Computed values

When the (110) face of Ti3TaNb (space group #12) (6.4 Å thick film) is calculated with DFT-HSE06 (remark: doubtful: it includes the strain energy of another functional's geometry), the E_surf is 2.26 J/m^2.
When Pd-site Cd (CdPd) (site 3 of 3) in PtPd5GeSi2 (space group #38) (1/20 substitution) is calculated with DFT-r2SCAN, the electronic density of states near the Fermi level (within about 0.4 eV) is 0.190 states/eV per atom.